Computed values

HSE06 on r²SCAN geometries gives an O atom (bonded to 1 In and 3 Zn at 1.92 to 2.34 Å) in amorphous In-Ga-Zn-O (In:Ga:Zn = 1:1:2) (quenched, defect-free, sample ID 5) (remark: such values missed their lab check; a learned potential made the glass) an electric quadrupole coupling constant C_Q of the O-17 nucleus of 3.56 MHz.

optB88-vdW//rev-vdW-DF2 gives the surface reaction CH2C(CH2)CH2O(ads) → tmm(ads) + O(ads) on Ru(10-11) (tmm: trimethylenemethane) (remark: not checked against measurements) a reaction energy for separately adsorbed reactants and products of -1.10 eV.

rev-vdW-DF2//r²SCAN+rVV10 gives the removal of one surface atom as HfBr4(g) on initially adsorbate-free monoclinic HfO2(001) (restructured, HBr uptake of 8.5 molecules nm⁻²) (surface area of 1.05 nm² per cell) (remark: not checked against measurements; a rebuilt layer, which a real surface needn't reach; an upper bound) a lowest-energy removal cost among the sites examined, any ligands taken off the surface of 1.65 eV.

r2SCAN predicts that the (Va_O–Va_O) defect complex in bixbyite In2O3 (in the q = +2 charge state) (remark: the vacancy's electrons may be shared out unevenly) has an atoms-in-molecules (AIM) charge of one indium atom 1.4 Å from the defect's center of 0.94 e, an avg. Bader charge (4 In sites, 3.0 Å from defect center) of 1.83 e, an atoms-in-molecules (AIM) charge of one oxygen atom 3.1 Å from the defect's center of -1.27 e, an avg. Bader charge (2 O sites, 3.2 Å from defect center) of -1.27 e, an avg. Bader charge (2 O sites, 3.3 Å from defect center) of -1.27 e and an avg. Bader charge (2 In sites, 3.7 Å from defect center) of 1.85 e.

HSE06 gives Sb_i migration in wurtzite AlN (path: the lowest for long-range travel within one plane, charge -1) (remark: depends on the cell's size; not checked against measurements) a migration barrier of 2.48 eV.

RPBE on r²SCAN geometries gives dissolved Ga in CuAl2 (space group I4/mcm) (rich limits set by the pure elements or spontaneous vacancies, ignoring other compounds) (remark: the same calculation in r2SCAN missed its lab check; this route is in doubt) an activation energy for Al-vacancy-mediated diffusion at equilibrium under Cu-rich conditions, referenced to the most stable site of 1.59 eV and an equilibrium Ea for Al-vacancy-assisted diffusion from the ground-state site, Al-rich of 1.82 eV.

r²SCAN on HSE06 geometries predicts that the (B_Ga–Va_Ga) defect complex in wurtzite GaN (space group #186) (charge -2, spin 1/2, about C1 symmetry, nucleus: N with 1 B at 1.66 Å and 3 Ga at 1.99 to 2.00 Å, 2.5 Å from the atom with the most spin) (remark: in a test radical the isotropic part was over 25% off the all-electron value) has a ¹⁴N isotropic hyperfine coupling constant of 18.3 MHz and a nitrogen-14 anisotropic hyperfine parameter (A∥ − a)/2 of 3.86 MHz.

CCSD(T)//ωB97X-D3(BJ) gives dissociative electron capture by gaseous TiHF2 to give TiF2⁻ and atomic hydrogen (remark: not checked against measurements) a reaction threshold energy from thermochemistry at 0 K of 1.76 eV.

scalar-relativistic MP2 predicts that the Fe + Kr system (two neutral atoms in free space) (lowest-energy electronic solution found, vs. two non-interacting atoms) (remark: not checked against measurements) has an interaction energy at a separation of 0.8 Å of 300.1 eV, an interaction energy at a separation of 0.9 Å of 177.9 eV, an interaction energy at a separation of 1 Å of 109.9 eV, an interaction energy at a separation of 1.1 Å of 70.69 eV, an interaction energy at a separation of 1.2 Å of 45.67 eV and an interaction energy at a separation of 1.3 Å of 29.76 eV.

rev-vdW-DF2//r²SCAN+rVV10 gives the reaction P2(g) → P2* (adsorption of a growth species) on clean Si(111)-(2×2) with adatoms (A = 1.54 nm² per surface cell) (remark: not checked against measurements; a bond of the slab itself opens; includes a rearrangement of the surface) an adsorption energy E_ads (negative if bound) of -2.86 eV.

r²SCAN ΔSCF on r²SCAN+rVV10 geometries gives a surface Mo atom (bonded to 10 Mo, and to I of the adsorbate; level with the adsorbate-free surface's top heavy atom; one of 6 alike) beside intact adsorbed HfI4 on adsorbate-free Mo (110) facet (adsorption density 0.89 nm⁻²) (remark: its lab check passed, but had no case like this; partly dissociated, with a bond stretched by over 18%) a Mo 3d5/2 core-level binding energy (CLBE, Fermi-level reference, aligned to one measured peak) of 227.69 eV, a XPS chemical shift of Mo 3d5/2 from the substrate component of -0.21 eV, an initial-state component of the Mo 3d5/2 binding energy shift with respect to the substrate line of -0.09 eV and a relaxation contribution to the Mo 3d5/2 chemical shift with respect to the substrate peak of -0.12 eV.

B3LYP-D4/C-PCM gives the aqueous cleavage of the Si-H bond of SiH(SiH3)2-H (a cluster model of silicon) by HF with H3O⁺ (adduct-free direct pathway, 1 M etchant as a preformed complex, 3 added explicit waters) (remark: this method missed its lab check) a G(top) − G(bottom) at 25 °C for the two points that set the ωB97M-V barrier of 114.8 kJ mol⁻¹.

harmonic transition-state theory on optB88-vdW//rev-vdW-DF2 gives the reaction Ru(acac)(CO)2* → Ru(acac)(CO)* + CO* on Al-terminated RuAl(100) (acac: acetylacetonate) (remark: the same calculation in rev-vdW-DF2 missed its lab check on barriers) a log10 of the forward rate constant in s⁻¹ at 200 °C of -2.7, a log10 of the forward rate constant in s⁻¹ at 300 °C of 0.1, a log10 of the forward rate constant in s⁻¹ at 400 °C of 2.1 and a log10(k_rev/s⁻¹) at 300 °C, per site at unit coverages of 6.7.

ωB97X-D3(BJ) gives gaseous Mn(OAc)2⁻ (septet, anion of: bis(acetato)manganese) (remark: a ground state's spin is unsure) a distance from the Mn centre to the nearest ligand O atom of 2.188 Å, a maximum Mn–O distance (central atom to ligand) of 2.349 Å, a smallest ∠(O–Mn–O) of 58 ° and a max. bond angle O-Mn-O of 132 °.

HSE06 ΔSCF on r²SCAN geometries gives Al_i in corundum (Al2O3) (charge +1, atom: Al with 3 O at 1.79 to 1.80 Å and 1 Al at 2.18 Å, bonded to the defect's own Al) (remark: such values missed their lab check, which had only other elements) an Al 2p core-level shift relative to the perfect crystal of -2.45 eV.

r²SCAN+rVV10 gives AlMe2Cl adsorbed on α-cristobalite SiO2(101) with 4.9 Cl per nm² (molecularly adsorbed at 0.61 per nm²) (remark: at best metastable, as a reacted form is lower in r2SCAN+rVV10) a net Bader charge of the adsorbate of 0.01 e and an E_vac(after adsorption) − E_vac(before adsorption) of 0.03 eV.